r2SCAN+rVV10 predicts that neutral interstitial tellurium in trigonal LaGaTe3 (P3m1, no. 156) (35-atom simulation cell, with respect to the elemental phases) (remark: doubtful: it includes the strain energy of another functional's geometry) has a defect formation energy of 1.2 eV. PET-OMat-S+D3(BJ) (machine-learned potential) predicts that a neutral selenium vacancy defect in 2H-WSe2 (in the selenium-rich limit, using a cell of 24 atoms) has a defect formation energy of 3.4 eV. PBEsol predicts that a neutral Ge vacancy (site 3 of 5) in Ge5Sn (P3m1) (24-atom cell, Sn-rich) has a defect formation energy of 2.2 eV. r²SCAN gives a neutral indium vacancy defect (6-fold site) in trigonal Ni2In3 (P-3m1, no. 164) (in the indium-rich limit, using a cell of 30 atoms) (remark: doubtful) a defect formation energy of 2.0 eV. PBE predicts that a neutral Ba interstitial in BaSrIn4As4 (P-3m1) (30-atom cell, from the pure elements) (remark: doubtful) has a defect formation energy of 0.3 eV. PBE predicts that a neutral arsenic vacancy defect in trigonal SrMn2As2 (P-3m1, no. 164) (-1.6% biaxial strain in the (0001) plane of the ordered structure, 30-atom supercell, referenced to the pure elements) has a defect formation energy of 3.4 eV. PBE predicts that a neutral hafnium vacancy defect (site 1 of 2) in tetragonal ordered HfGe0.5Si0.5O4 (I-4, no. 82) (24-atom simulation cell, with respect to the elemental phases) has a defect formation energy of 16.4 eV. PBE predicts that a neutral lead vacancy defect (site 2 of 3) in monoclinic Pb3Sn2S4Se (Cm, no. 8) (30-atom simulation cell, with respect to the elemental phases) has a defect formation energy of 1.5 eV. LDA gives a neutral indium vacancy defect in tetragonal ordered YSc0.5In0.5N2 (I4/mmm, no. 139) (32-atom simulation cell, with respect to the elemental phases) (remark: doubtful: it includes the strain energy of another functional's geometry) a defect formation energy of 4.3 eV. PBEsol predicts that a neutral hydrogen interstitial defect in monoclinic Li5SbO5 (C2/m, no. 12) (44-atom simulation cell, with respect to the elemental phases) has a defect formation energy of 1.7 eV. PBEsol gives a neutral sulfur vacancy defect in rocksalt MgS (in the magnesium-rich limit, using a cell of 32 atoms) a defect formation energy of 1.3 eV. PBE gives a neutral gallium vacancy defect in orthorhombic CuGaO2 (Pna21, no. 33) (32-atom simulation cell, with respect to the elemental phases) (remark: doubtful: it includes the strain energy of another functional's geometry) a defect formation energy of 2.6 eV.